{"formula": "Si(100) with a VNi3 overlayer", "xc": "r²SCAN with HSE06 band edges", "remark": "this method failed its lab check", "electron Schottky barrier [eV]": 0.60, "hole Schottky barrier [eV]": 0.52}
{"formula": "cubic Cu3Au(111) on a hexagonal Sc2O2S(0001) substrate", "xc": "r²SCAN+rVV10 with HSE06 band edges", "remark": "this method failed a lab check: a barrier's change between two metals on one substrate", "electron Schottky barrier [eV]": 1.16, "hole Schottky barrier [eV]": 2.09}
{"formula": "PdH on AlSb(001)", "xc": "r²SCAN with HSE06 band edges", "remark": "this method failed its lab check", "electron Schottky barrier [eV]": 1.11, "hole Schottky barrier [eV]": 0.46}
{"formula": "Si(111) with a Nb3Se4 overlayer", "xc": "r²SCAN with HSE06 band edges", "remark": "this method failed its lab check", "electron Schottky barrier [eV]": 0.42, "hole Schottky barrier [eV]": 0.69}